DFT results

Task: estimate the EAM (force field) result for Al2CuAg in P-6m2 (-1.5% biaxial strain in the (0001) plane) (remark: doubtful: it relaxed to a cell whose proportions differ from the given one's by over 8%).
Answer: strain-induced change in total energy 4.421 meV atom⁻¹ and ⟨σ∥⟩ (tension positive) -3.086 GPa

Q: What does PET-OMAD-S (machine-learned potential) give for Zn3HgS4 in Pm (+1% biaxial strain in the (010) plane)?
A: The strain-induced change in total energy is 1.565 meV atom⁻¹ and the ⟨σ∥⟩ (tension positive) is 1.203 GPa.

Task: estimate the MACE-MPA-0 (machine-learned potential) result for MoSn3S8 in R-3m (-2.4% biaxial strain in the (11-20) plane).
Answer: strain-induced change in total energy 6.922 meV atom⁻¹ and ⟨σ∥⟩ (tension positive) -2.098 GPa

Task: estimate the Tersoff (force field) result for SiGe in P3m1 (+1% uniaxial strain along [0001]).
Answer: strain-induced change in total energy 1.050 meV atom⁻¹ and uniaxial stress (tension positive) 1.585 GPa

Q: What does CHGNet 0.3.0 (machine-learned potential) give for AlGaP2 in R3m (-3.6% biaxial strain in the (0001) plane, other dimensions held)?
A: The strain-induced change in total energy is 29.26 meV atom⁻¹ and the ⟨σ∥⟩ (tension positive) is -7.124 GPa.

Q: What does GGA-PBEsol give for YbH2 in Pnma (+2% uniaxial strain along [100]) (remark: 4f levels left out)?
A: The strain-induced change in total energy is 0.873 meV atom⁻¹.

Task: estimate the GGA-PBE result for SnSiO4 in Cmmm (+0.5% uniaxial strain along [100]).
Answer: strain-induced change in total energy 0.251 meV atom⁻¹ and uniaxial stress (tension positive) 1.862 GPa

Q: What does GGA-PBEsol give for Hf2BiKO6 in Amm2 (-1.5% biaxial strain in the (100) plane) (remark: doubtful)?
A: The strain-induced change in total energy is 6.301 meV atom⁻¹.

Q: What does EAM (force field) give for Ni7Co2Fe3 in Pmm2 (+3.6% biaxial strain in the (001) plane, other dimensions held)?
A: The strain-induced change in total energy is 26.93 meV atom⁻¹ and the ⟨σ∥⟩ (tension positive) is 9.703 GPa.

Task: estimate the PET-OMat-S (machine-learned potential) result for anatase-type SnO2 (+2.4% biaxial strain in the (001) plane, other dimensions held).
Answer: strain-induced change in total energy 15.00 meV atom⁻¹ and ⟨σ∥⟩ (tension positive) 6.525 GPa

Q: What does GGA-PBE give for Al6PAs3Sb2 in P3m1 (+1.6% biaxial strain in the (10-10) plane, other dimensions held)?
A: The strain-induced change in total energy is 5.745 meV atom⁻¹ and the ⟨σ∥⟩ (tension positive) is 2.248 GPa.

Q: What does PET-OMAD-S (machine-learned potential) give for Sn2Ge3SiN8 in Cm (+1.5% biaxial strain in the (001) plane)?
A: The strain-induced change in total energy is 7.122 meV atom⁻¹ and the ⟨σ∥⟩ (tension positive) is 6.892 GPa.

Task: estimate the rigid-ion Morse (force field) result for GeSi3O8 in Pmmm (-1% uniaxial strain along [001]).
Answer: strain-induced change in total energy 1.215 meV atom⁻¹ and uniaxial stress (tension positive) -4.580 GPa

Task: estimate the GGA-PBE result for SnGe4Si in Imm2 (+1% biaxial strain in the (001) plane) (remark: doubtful).
Answer: strain-induced change in total energy 1.595 meV atom⁻¹

Task: estimate the LDA result for monoclinic NiP2 (+1.6% biaxial strain in the (100) plane).
Answer: strain-induced change in total energy 9.928 meV atom⁻¹ and ⟨σ∥⟩ (tension positive) 6.999 GPa

Q: What does r²SCAN give for InScN2 in P4/mmm (+0.5% uniaxial strain along [001])?
A: The strain-induced change in total energy is 0.193 meV atom⁻¹ and the uniaxial stress (tension positive) is 1.191 GPa.

Q: What does GGA-PBE give for AgLi4F5 in R-3m (+2% biaxial strain in the (0001) plane)?
A: The strain-induced change in total energy is 2.824 meV atom⁻¹ and the ⟨σ∥⟩ (tension positive) is 2.647 GPa.

Q: What does GGA-PBE give for 4H-SiC (-0.75% biaxial strain in the (0001) plane)?
A: The strain-induced change in total energy is 2.218 meV atom⁻¹ and the ⟨σ∥⟩ (tension positive) is -4.501 GPa.

Q: What does MACE-MPA-0 (machine-learned potential) give for Pt2SnTiS8 in C2/m (+3.6% biaxial strain in the (001) plane, other dimensions held)?
A: The strain-induced change in total energy is 15.34 meV atom⁻¹ and the ⟨σ∥⟩ (tension positive) is 3.002 GPa.

Task: estimate the rigid-ion Morse (force field) result for Zn5Mg2O7 in R3m (+1% biaxial strain in the (10-10) plane, other dimensions held).
Answer: strain-induced change in total energy 2.288 meV atom⁻¹ and ⟨σ∥⟩ (tension positive) 3.038 GPa

Q: What does PET-OMat-S (machine-learned potential) give for CaCdSn2 in P4/mmm (+2.4% biaxial strain in the (001) plane)?
A: The strain-induced change in total energy is 6.337 meV atom⁻¹ and the ⟨σ∥⟩ (tension positive) is 1.464 GPa.

Task: estimate the PBEsol+D3(BJ) result for cubic perovskite CsCdF3 in Pm-3m (+3.6% uniaxial strain along [001]).
Answer: strain-induced change in total energy 5.932 meV atom⁻¹ and uniaxial stress (tension positive) 3.111 GPa

Q: What does PET-MAD-S 1.6 (machine-learned potential) give for Sc3Y2N5 in C2/m (+1.5% biaxial strain in the (001) plane, other dimensions held)?
A: The strain-induced change in total energy is 7.295 meV atom⁻¹ and the ⟨σ∥⟩ (tension positive) is 5.904 GPa.

Task: estimate the PET-OMat-S (machine-learned potential) result for Co2LaCeSi2 in P4mm (+0.5% biaxial strain in the (001) plane).
Answer: strain-induced change in total energy 0.531 meV atom⁻¹ and ⟨σ∥⟩ (tension positive) 0.862 GPa